Within PBEsol ΔSCF on r2SCAN+rVV10 geometries, a C atom (bonded to 2 O) of intact adsorbed CO2 on fluorinated monoclinic HfO2(001), with 7.6 bridging F per nm² (coverage 0.95 per nm²) (remark: its lab check passed, but had no case like this; one of several forms of this termination; the surface is metastable, as it has a lower form; less sure, as electrons probably drifted into a level that the hole pulls down) is found to have a C 1s binding energy (referenced to the vacuum level of the adsorbate-free surface, calibrated to one measured line) of 296.82 eV. Within r2SCAN ΔSCF on r2SCAN+rVV10 geometries, a C atom (in C6H20AlN3; bonded to 3 H and N; C-N 1.48 Å; one of 5 alike) of reacted Al(NMe2)3 (turned into C6H20AlN3 (with H2 from the slab, on O)) on OH-terminated α-quartz SiO2(0001) with 9.7 OH nm⁻² as geminal silanols (adsorption density 0.70 nm⁻²) (remark: its lab check passed, but had no case like this; other products may be lower) is found to have a C 1s binding energy (referenced to the vacuum level of the adsorbate-free surface, calibrated to one measured line) of 292.26 eV.